Computed values

According to GGA-PBEsol, orthorhombic La2 Pd1 Si3 in Pmm2, no. 25 has a minimum optical phonon frequency ω_min at the Γ point (imaginary modes negative) of 90.38 cm⁻¹.
According to HSE06+D3(BJ), In3GaTe2SeS in Cm (+6.75% shear strain between [001] and [010]) has a minimum optical phonon frequency ω_min at the Γ point (imaginary modes negative) of 39.78 cm⁻¹.
At the HISS level, 4H hexagonal Ag (uniaxial [112̄0] strain of +1.2%) shows a minimum optical phonon frequency ω_min at the Γ point (imaginary modes negative) of 43.46 cm⁻¹.
According to GGA-PBEsol, rhombohedral P2 Pb1 Rb4 in R3̄m, no. 166 has a minimum optical phonon frequency ω_min at the Γ point (imaginary modes negative) of -138.5 cm⁻¹.
According to r²SCAN, rhombohedral Cd3 Hg1 Se7 Zn3 in R3m, no. 160 has a minimum optical phonon frequency ω_min at the Γ point (imaginary modes negative) of 16.54 cm⁻¹, an average lattice thermal conductivity at room temperature of 1.652 W/mK, an in-plane (⊥ c) lattice thermal conductivity at room temperature of 2.030 W/mK and an isotopically pure lattice thermal conductivity κ_pure at room temperature, averaged over x, y and z of 1.683 W/mK.
At the LDA level, orthorhombic C1 Cl1 N1 in Pmmn, no. 59 (3 GPa) shows a minimum optical phonon frequency ω_min at the Γ point (imaginary modes negative) of 107.0 cm⁻¹.
At the PET-MAD-S 1.6 (machine-learned potential) level, orthorhombic Mo3 Nb1 Ta1 Ti1 in Cmm2, no. 35 shows a minimum optical phonon frequency ω_min at the Γ point (imaginary modes negative) of 52.32 cm⁻¹.
At the HSE06 level, tetragonal Ca1 Ir1 N1 in P4₂/mmc, no. 131 (remark: doubtful: it relaxed to a cell whose proportions differ from the given one's by over 8%) shows a minimum optical phonon frequency ω_min at the Γ point (imaginary modes negative) of 64.86 cm⁻¹.
According to PET-MAD-S 1.6 (machine-learned potential), orthorhombic C3 Si2 Sn3 in Fmm2, no. 42 (constrained to the Ge₃Si₂C₃ lattice) has a minimum optical phonon frequency ω_min at the Γ point (imaginary modes negative) of 106.7 cm⁻¹.
According to PET-MAD-S 1.6+D3(BJ) (machine-learned potential), Bi2STeCl2 in P3m1 (+2% uniaxial strain along [0001]) has a minimum optical phonon frequency ω_min at the Γ point (imaginary modes negative) of 20.11 cm⁻¹.
At the r²SCAN level, trigonal Al2 In1 N3 in P3m1, no. 156 shows a minimum optical phonon frequency ω_min at the Γ point (imaginary modes negative) of 112.0 cm⁻¹, an average lattice thermal conductivity at room temperature of 85.33 W/mK, an in-plane (⊥ c) lattice thermal conductivity at room temperature of 104.4 W/mK, a c-axis lattice thermal conductivity at room temperature of 47.12 W/mK and an isotopically pure lattice thermal conductivity κ_pure at room temperature, averaged over x, y and z of 85.87 W/mK.
At the EAM (force field) level, hexagonal Pt5 W1 in P6̄2m, no. 189 (uniaxial [11̄00] strain of +1%) shows a minimum optical phonon frequency ω_min at the Γ point (imaginary modes negative) of 49.44 cm⁻¹.